First-principles data

According to r2SCAN, AlRaH5 (space group Pna21) has a mean Bader charge on radium atoms of 1.55 e, a mean Bader charge on aluminum atoms of 2.34 e and a mean Bader charge on hydrogen atoms of -0.78 e. According to r2SCAN, WNi5Rh6 (space group C2/m) has a mean Bader charge on tungsten atoms of 1.09 e, a mean Bader charge on nickel atoms of 0.16 e and a mean Bader charge on rhodium atoms of -0.31 e. According to r2SCAN, Rh2Y3Ge3 (space group Cmcm) has a mean Bader charge on yttrium atoms of 1.68 e, a mean Bader charge on rhodium atoms of -1.22 e and a mean Bader charge on germanium atoms of -0.87 e. According to r2SCAN, Pt3CoGe4 (space group Pm) has a mean Bader charge on cobalt atoms of 0.08 e, a mean Bader charge on platinum atoms of -0.69 e and a mean Bader charge on germanium atoms of 0.50 e.